Task: estimate the PBE result for PrFeSi2 (Cmcm).
Answer: shear modulus 80 GPa and Young's modulus 194 GPa